Calculated properties

formula & space group & system & method & remark & E$_f$ [eV/atom] \\
\hline
Bi3Te2O & P-3m1 & - & PBE+D4 & - & -0.3 \\
Sc$_4$In$_2$SbAs & P4/mmm & - & DFT-PBE & doubtful: it includes the strain energy of another functional's geometry & -0.6 \\
Sr$_2$CaGa$_3$Sn$_3$H$_3$ & R3 & - & PET-OMat-S+D3(BJ) (machine-learned potential) & - & -0.5 \\
In2Al2NSb3 & Pmm2 & - & DFT-PBE & - & 0.0 \\
S1 Se1 Te1 Zn3 & P3m1 & - & SevenNet-0 (machine-learned potential) & - & -0.4 \\
PbZrO3 & Amm2 & - & DFT-PBEsol & doubtful: it includes the strain energy of another functional's geometry & -2.5 \\
Bi2FeAlO6 & C2/m & - & WC & doubtful: it includes the strain energy of another functional's geometry & -1.6 \\
AgCd$_2$CCl & Imma & atomic ordering with Cm symmetry & r2SCAN+D3(BJ)-ATM & - & 0.2 \\